Formula	Space group	Functional	Result
YHfNi2Al4	Amm2	r2SCAN meta-GGA	E_form -0.64 eV atom⁻¹
InF2	#12	r2SCAN meta-GGA	bulk modulus K 48 GPa
La5Ti2O12	#12	r2SCAN meta-GGA	elastic modulus c46 6.2 GPa
Cs3(NH3)4H3	#220	r2SCAN meta-GGA	distance to the convex hull 0.0 meV atom⁻¹; cohesive energy 2.90 eV atom⁻¹; density ρ 2.78 g/cm3
EuTiO3	#221	r2SCAN meta-GGA	partial DOS of Eu 5d states at EF per eV and Eu atom 0.004; partial DOS of Eu 4f states at EF per eV and Eu atom 1.24; partial DOS of Ti 3d states at EF per eV and Ti atom 0.060; partial DOS of O 2p states at EF per eV and O atom 0.007
MnIr5Al6	#65	r2SCAN meta-GGA	largest spin magnetic moment in an atom-centered sphere 1.55 μ_B
KAgPuCl5	#15	r2SCAN+U	distance to the convex hull 53 meV atom⁻¹; density ρ 3.73 g/cm3
Zn2AuInS4	#121	r2SCAN meta-GGA	effective mass of holes in the a–b plane 0.74 mₑ; m*h,∥c 1.1 mₑ
Ca2BN2Br	R-3m	r2SCAN meta-GGA	valence-band separation Ev1 − Ev2 0.35 eV
Y4C2P	#63	r2SCAN meta-GGA	modulus of elasticity in shear 65.1 GPa; Young's modulus 160 GPa; Poisson's ratio 0.23; density ρ 4.88 g/cm3; bulk modulus 99.5 GPa; universal anisotropy 0.18
CaAg3In2	#63	r2SCAN meta-GGA	DOS at EF 0.46 per eV per atom
Au5Sn6	C2/m	r2SCAN meta-GGA	unscreened plasma energy of the conduction electrons 4.79 eV; unscreened plasma energy (minimum over polarisation directions) 4.40 eV; lowest plasmon excitation energy 10.57 eV; −Re(ε)/Im(ε) at a wavelength of 633 nm 0.97; solar absorptance of an opaque sample 22 %; visible transmittance T_vis at a film thickness of 10 nm 18 %
C17H16O2S	P-1	r2SCAN+rVV10 shifted to the HSE06 gap	direct-transition absorption onset at α = 1 × 10⁴ cm⁻¹ 3.88 eV; theoretical onset energy in excess of the band gap Eg 0.01 eV; direct-transition absorption onset at α = 10 × 10⁴ cm⁻¹ 3.88 eV; direct contribution to the absorption coefficient at 589 nm 0.00 per μm; ideal solar cell efficiency for a 0.5 μm thick absorber with direct absorption only 0.1 %
β′-NbRu	-	r2SCAN meta-GGA	plasma frequency ωp 6.58 eV; vF,rms 4.78 ×10⁵ m/s; figure of merit ρ0λ 5.90 ×10⁻¹⁶ Ω m²; smallest principal plasma frequency 6.31 eV; maximum plasma energy ħω_p 7.10 eV; resistivity × MFP along the best axis 5.33 ×10⁻¹⁶ Ω m²
La2CuSe4	#11	HSE06 hybrid DFT	theoretical Eg 0.00 eV
CoIr5	C2/m	r2SCAN meta-GGA	magnitude of the Co spin magnetic moment with spin-orbit coupling 1.96 μ_B
Sr2ZnSnSe5	#36	r2SCAN+rVV10	m*h,∥c 0.21 mₑ; m*h,a 1.3 mₑ; hole effective mass along [010] 1.5 mₑ
LiVF4	#14	HSE06 hybrid DFT	theoretical direct gap Eg^dir 3.58 eV
La3PuO4Cl4	Pmm2	r2SCAN meta-GGA	electron effective mass along a 5.1 mₑ; electron effective mass along [010] 17 mₑ; c-axis electron effective mass 40 mₑ
Ca2Rh5ZnSi2	#127	r2SCAN meta-GGA	plasma frequency ωp 2.92 eV; vF,rms 3.71 ×10⁵ m/s; figure of merit ρ0λ 24.5 ×10⁻¹⁶ Ω m²; smallest principal plasma frequency 2.60 eV; maximum plasma energy ħω_p 3.46 eV; resistivity × MFP along the best axis 16.2 ×10⁻¹⁶ Ω m²
K2Np2VS6	C2/m	r2SCAN+rVV10	electron effective mass m* 11.00 mₑ
ScTe5	#63	r2SCAN+rVV10	imaginary part of the interband dielectric function at 0.5 eV 25; imaginary part of the interband dielectric function at 0.75 eV 16; imaginary part of the interband dielectric function at 1 eV 23; imaginary part of the interband dielectric function at 1.25 eV 28; imaginary part of the interband dielectric function at 1.5 eV 12; imaginary part of the interband dielectric function at 2 eV 7.1
HfZr	#51	r2SCAN meta-GGA	mean atomic volume 22.9 A^3/atom
Sc4FePt3	P4/mmm	r2SCAN meta-GGA	iron site moment 2.37 μ_B